DFT results

crystal, symmetry, method, avg. distance from Rh to its 11 NNs [angstrom]
iridium rhodium silicide IrRh2Si2, No. 12, DFT (r2SCAN), 2.674